| formula | symmetry | case | functional | remark | lowest stable charge [e] |
|---|---|---|---|---|---|
| hafnium zirconate | P21, no. 4 | As_i, ordered phase of the alloy | DD-RSH-CAM | a lower state may be missing; the guest may have taken a host atom's site; this method missed its lab check | -3 |